Simulation summary

| formula | symmetry | method | result |
|---|---|---|---|
| Ba₃Y₄O₉ | R32, No. 155 | derived from the RPA on formation and cohesion (on PBEsol's orbitals) | RPA formation energy per O atom -6.14 eV |
| YMnSnO | P21/m | r2SCAN meta-GGA | net magnetization 0.0 μ_B/atom |
| Na₂Mn₂As₂O₇(AsO₄) | C2, No. 5 | PBE+U | volume per atom 15 Å^3/atom |
| YH₂Cl | R-3m, No. 166 | HSE06 hybrid DFT | theoretical band gap 2.5 eV |